{"formula": "4H-SiC", "case": "native Si interstitial (Siᵢ), 4H polytype, charge +3, spin 1/2, about C3v symmetry, nucleus: Si with 4 C at 1.83 to 2.06 Å and 1 Si at 2.36 Å, 2.36 Å from the atom with the most spin, mean of 3 alike", "xc": "PBEsol on HSE06 geometries", "remark": "this charge is never the stable one; the isotropic part lacks core polarization", "isotropic ²⁹Si hyperfine coupling a [MHz]": -54.2, "axial ²⁹Si hyperfine coupling b (A∥ = a + 2b) [MHz]": -0.20}
{"formula": "Si", "case": "S–Al complex (S_Si–Al_Si), charge 0, spin 1/2, about Cs symmetry, nucleus: Si with 4 Si at 2.35 to 2.36 Å, 3.66 Å from the atom with the most spin", "xc": "DFT-HSE06", "remark": "the isotropic part lacks core polarization", "isotropic ²⁹Si hyperfine coupling a [MHz]": -21.5, "axial ²⁹Si hyperfine coupling b (A∥ = a + 2b) [MHz]": -1.35}